Calculated properties

Compound & Symmetry & System & Method & Result \\
\hline
Ti2NbC & C2/m & - & r2SCAN & formation energy -0.5 eV per atom \\
KNi4P2 & Cmmm & - & Meep, on r²SCAN & wire-grid extinction ratio at 365 nm 18.8 dB; wire-grid transmittance at 365 nm 63 % \\
GeSi2O6 & C2/c & - & r2SCAN & electronic permittivity 2.36; lowest optical vibration at Γ 27 cm⁻¹; highest vibration at Γ, with the longitudinal shift 1211 cm⁻¹ \\
CdBeTe2 & I-42d & temperature: 300 & Boltzmann equation in the hybrid HSE06 & mean lattice thermal conductivity in HSE06 at 300 K 7.1 W/(m K); lattice thermal conductivity in its worst direction at 300 K by the Boltzmann equation in HSE06 6.47 W/(m K); ratio of the best direction's lattice thermal conductivity to the worst's at 300 K by the Boltzmann equation in HSE06 1.15; mean width of the phonons, as a share of their frequency, at 300 K by the Boltzmann equation in HSE06 0.80 %; share of the lattice thermal conductivity that is tunnelling between modes at 300 K by the Boltzmann equation in HSE06 1.00 % \\